| Formula | Space group | Case | Functional | Remark | Result |
|---|---|---|---|---|---|
| wurtzite aluminum nitride | - | Al-site K | DD-RSH-CAM | - | zero phonon line (electron capture at charge -1) 3.56 eV; relaxation energy (electron capture at charge -1) 0.95 eV; mean phonon energy (electron capture at charge -1) 75 meV; lower bound on the Huang Rhys factor (electron capture at charge -1) 12.6; classical barrier to nonradiative capture (electron capture at charge -1) 1.80 eV; emission peak if radiative (electron capture at charge -1) 2.62 eV |
| diamond cubic silicon | - | interstitial Cr atom | r2SCAN with HSE06 band edges | a lower state may be missing | zero phonon line (hole capture at charge 0) 0.93 eV |
| HfZrO4 | P-1 | Ta on Zr's site, an ordered alloy | DFT-HSE06 | this method missed its lab check on levels | zero phonon line (hole capture at charge 0) 4.61 eV; relaxation energy (hole capture at charge 0) 0.88 eV; mean phonon energy (hole capture at charge 0) 80 meV; lower bound on the Huang Rhys factor (hole capture at charge 0) 11.0; classical barrier to nonradiative capture (hole capture at charge 0) 3.95 eV; emission peak if radiative (hole capture at charge 0) 3.73 eV |
| 2H-tungsten disulfide | P6_3/mmc, #194 | interstitial Co atom | DFT-HSE06 | a lower state may be missing; this method missed its lab check on levels | zero phonon line (hole capture at charge 0) 1.08 eV; relaxation energy (hole capture at charge 0) 0.19 eV; mean phonon energy (hole capture at charge 0) 36 meV; lower bound on the Huang Rhys factor (hole capture at charge 0) 5.4; classical barrier to nonradiative capture (hole capture at charge 0) 1.01 eV; emission peak if radiative (hole capture at charge 0) 0.88 eV |
| cadmoselite (cadmium selenide) | - | Cd-site Fe | DD-RSH-CAM | this method missed its lab check on levels | zero phonon line (electron capture at charge +1) 1.54 eV; relaxation energy (electron capture at charge +1) 0.32 eV; mean phonon energy (electron capture at charge +1) 23 meV; lower bound on the Huang Rhys factor (electron capture at charge +1) 13.9; classical barrier to nonradiative capture (electron capture at charge +1) 1.15 eV; emission peak if radiative (electron capture at charge +1) 1.22 eV |
| InAl7N8 | Cm, #8 | In-site Ni, atomically ordered alloy | DD-RSH-CAM | this method missed its lab check on levels | zero phonon line (electron capture at charge 0) 2.86 eV; relaxation energy (electron capture at charge 0) 0.81 eV; mean phonon energy (electron capture at charge 0) 89 meV; lower bound on the Huang Rhys factor (electron capture at charge 0) 9.1; classical barrier to nonradiative capture (electron capture at charge 0) 1.29 eV; emission peak if radiative (electron capture at charge 0) 2.04 eV |
| β-silicon nitride | - | Si-site As | r2SCAN with HSE06 band edges | this method missed its lab check on levels | zero phonon line (electron capture at charge 0) 3.12 eV; relaxation energy (electron capture at charge 0) 2.15 eV; mean phonon energy (electron capture at charge 0) 61 meV; classical barrier to nonradiative capture (electron capture at charge 0) 0.11 eV; emission width at 300 K (electron capture at charge 0) 0.94 eV |
| ScAl7N8 | Cm, #8 | Sc-site Si, atomically ordered alloy | r2SCAN with HSE06 band edges + a polaron self-interaction correction | this method missed its lab check on levels | zero phonon line (hole capture at charge 0) 4.97 eV; relaxation energy (hole capture at charge 0) 0.69 eV; mean phonon energy (hole capture at charge 0) 79 meV; lower bound on the Huang Rhys factor (hole capture at charge 0) 8.8; classical barrier to nonradiative capture (hole capture at charge 0) 6.64 eV; emission width at 300 K (hole capture at charge 0) 0.58 eV |
| rutile magnesium fluoride | - | Mg-site B | DD-RSH-CAM | this method missed its lab check on levels | zero phonon line (hole capture at charge 0) 11.27 eV; relaxation energy (hole capture at charge 0) 4.24 eV; mean phonon energy (hole capture at charge 0) 71 meV; lower bound on the Huang Rhys factor (hole capture at charge 0) 59.6; classical barrier to nonradiative capture (hole capture at charge 0) 2.91 eV; emission peak if radiative (hole capture at charge 0) 7.03 eV |
| ZrO2 | P42/nmc | interstitial Ti | r2SCAN with HSE06 band edges | a lower state may be missing | zero phonon line (hole capture at charge +2) 3.31 eV; relaxation energy (hole capture at charge +2) 0.94 eV; mean phonon energy (hole capture at charge +2) 62 meV; lower bound on the Huang Rhys factor (hole capture at charge +2) 15.1; classical barrier to nonradiative capture (hole capture at charge +2) 1.49 eV; emission width at 300 K (hole capture at charge +2) 0.62 eV |
| h-boron nitride | P6_3/mmc, #194 | N-site C | r2SCAN+rVV10 with HSE06 band edges | this method missed its lab check on levels | zero phonon line (electron capture at charge 0) 2.96 eV; relaxation energy (electron capture at charge 0) 0.35 eV; mean phonon energy (electron capture at charge 0) 163 meV; lower bound on the Huang Rhys factor (electron capture at charge 0) 2.1; classical barrier to nonradiative capture (electron capture at charge 0) 4.86 eV; emission width at 300 K (electron capture at charge 0) 0.56 eV |
| Al7BN8 | Cm, #8 | B-site Zr, atomically ordered alloy | DD-RSH-CAM | this method missed its lab check on levels | zero phonon line (hole capture at charge 0) 4.65 eV; relaxation energy (hole capture at charge 0) 0.83 eV; mean phonon energy (hole capture at charge 0) 82 meV; lower bound on the Huang Rhys factor (hole capture at charge 0) 10.1; classical barrier to nonradiative capture (hole capture at charge 0) 4.43 eV; emission peak if radiative (hole capture at charge 0) 3.82 eV |
| cubic gallium arsenide | - | Ga-site Sr | DD-RSH-CAM | a lower state may be missing; this method missed its lab check on levels | zero phonon line (electron capture at charge 0) 0.98 eV; relaxation energy (electron capture at charge 0) 0.42 eV; mean phonon energy (electron capture at charge 0) 17 meV; lower bound on the Huang Rhys factor (electron capture at charge 0) 25.6; classical barrier to nonradiative capture (electron capture at charge 0) 0.19 eV; emission peak if radiative (electron capture at charge 0) 0.56 eV |
| cubic Y2O3 | Ia-3 | Ti on Y's site, on the 8a site with 6 O neighbours at a mean 2.28 Å | DFT-HSE06 | this method missed its lab check on levels | zero phonon line (hole capture at charge 0) 3.65 eV; relaxation energy (hole capture at charge 0) 1.24 eV; mean phonon energy (hole capture at charge 0) 64 meV; lower bound on the Huang Rhys factor (hole capture at charge 0) 19.5; classical barrier to nonradiative capture (hole capture at charge 0) 1.17 eV; emission peak if radiative (hole capture at charge 0) 2.41 eV |
| cubic strontium titanate | Pm-3m, #221 | interstitial Ni atom | DD-RSH-CAM | a lower state may be missing; this method missed its lab check on levels | zero phonon line (hole capture at charge +1) 3.15 eV; relaxation energy (hole capture at charge +1) 1.52 eV; mean phonon energy (hole capture at charge +1) 66 meV; lower bound on the Huang Rhys factor (hole capture at charge +1) 23.1; classical barrier to nonradiative capture (hole capture at charge +1) 0.43 eV; emission peak if radiative (hole capture at charge +1) 1.63 eV |
| wurtzite cadmium sulfide | P6_3mc, #186 | interstitial N atom | r2SCAN+rVV10 with HSE06 band edges | a lower state may be missing | zero phonon line (hole capture at charge 0) 1.36 eV; relaxation energy (hole capture at charge 0) 0.71 eV; mean phonon energy (hole capture at charge 0) 50 meV; classical barrier to nonradiative capture (hole capture at charge 0) 0.15 eV; emission width at 300 K (hole capture at charge 0) 0.51 eV |